{"formula": "InAuSn", "sg": "F-43m, no. 216", "xc": "PBEsol", "mean density of states in a window of roughly ±0.2 eV centred on EF [states/eV per atom]": 0.346, "Fermi-surface average of vF [10⁵ m/s]": 10.66, "polycrystalline shear modulus in the Voigt-Reuss-Hill approximation [GPa]": 16.95, "Hill-averaged Young's modulus [GPa]": 47.30, "single-crystal elastic constant C11 [GPa]": 99.81, "single-crystal elastic constant C12 [GPa]": 62.98}
{"formula": "Ti2Au2CuZnAl2", "sg": "P-4m2, no. 115", "case": "constrained to the Sc2Au2CuZnAl2 lattice", "xc": "r2SCAN", "mean density of states in a window of roughly ±0.2 eV centred on EF [states/eV per atom]": 0.571}
{"formula": "AuInGeO4", "sg": "I-4, no. 82", "case": "constrained to the AgInGeO4 lattice", "xc": "PBEsol", "mean density of states in a window of roughly ±0.2 eV centred on EF [states/eV per atom]": 0.430}
{"formula": "MoSbBi", "sg": "I4/mmm", "case": "+1.5% biaxial strain in the (001) plane, other dimensions held", "xc": "HISS", "mean density of states in a window of roughly ±0.2 eV centred on EF [states/eV per atom]": 0.427}
{"formula": "InVO2", "sg": "R-3m", "case": "+3% shear strain between [0001] and [1-100]", "xc": "HSE06", "mean density of states in a window of roughly ±0.2 eV centred on EF [states/eV per atom]": 0.033, "degree of spin polarisation around EF [%]": -24.76, "largest atomic spin magnetic moment [Bohr magnetons]": 1.668, "E(ε) − E(0) [meV atom⁻¹]": 1.589, "shear stress σs [GPa]": 1.283}
{"formula": "FeRhSi2", "sg": "P4/mmm, no. 123", "case": "constrained to the FeCoSi2 lattice", "xc": "PBEsol", "mean density of states in a window of roughly ±0.2 eV centred on EF [states/eV per atom]": 0.576, "Fermi-surface average of vF [10⁵ m/s]": 3.346, "degree of spin polarisation around EF [%]": 62.75, "largest atomic spin magnetic moment [Bohr magnetons]": 0.723}
{"formula": "Co2NiSi3", "sg": "C2/m, no. 12", "xc": "PBEsol", "mean density of states in a window of roughly ±0.2 eV centred on EF [states/eV per atom]": 0.579}
{"formula": "D1a WNi4", "xc": "optB88-vdW", "mean density of states in a window of roughly ±0.2 eV centred on EF [states/eV per atom]": 0.913}
{"formula": "TaCu2In", "sg": "Fm-3m", "case": "+1% biaxial strain in the (110) plane", "xc": "vdW-DF3-opt1", "mean density of states in a window of roughly ±0.2 eV centred on EF [states/eV per atom]": 0.505, "Fermi-surface average of vF [10⁵ m/s]": 3.452}
{"formula": "YZn3Ru2", "sg": "Cmmm, no. 65", "xc": "r2SCAN", "mean density of states in a window of roughly ±0.2 eV centred on EF [states/eV per atom]": 0.646}
{"formula": "TaNbPt", "sg": "Fmmm", "xc": "r²SCAN+rVV10", "mean density of states in a window of roughly ±0.2 eV centred on EF [states/eV per atom]": 0.753}
{"formula": "LaY2Cu", "sg": "P4mm, no. 99", "xc": "PBEsol", "mean density of states in a window of roughly ±0.2 eV centred on EF [states/eV per atom]": 1.468}